Mn6Ge2P (space group P-62m, no. 189), in the ferromagnetic phase | DFT-LDA | density of states within about 0.2 eV of the Fermi energy: 0.869 states/eV per atom | spin polarization near the Fermi level: 61.54 % | largest atomic spin magnetic moment: 2.463 Bohr magnetons
MoCu (space group Pmma) | HISS | density of states within about 0.2 eV of the Fermi energy: 0.484 states/eV per atom | average band velocity magnitude at EF: 5.312 10⁵ m/s
trimanganese silicide (Mn3Si) (space group Pm-3n, no. 223), ↑↓↑↓ spin stacking of (111) planes | DFT-LDA | density of states within about 0.2 eV of the Fermi energy: 1.740 states/eV per atom | largest atomic spin magnetic moment: 0.000 Bohr magnetons [observed: Mn3Si (D0_3, Fm-3m): ordered moment 0.19 μB (for Mn, 4.2 K, B/D sites)]
ZrPo (space group P63/mmc, no. 194), ε_[1-100] = +1%, uniaxial | r2SCAN+SOC | density of states within about 0.2 eV of the Fermi energy: 0.333 states/eV per atom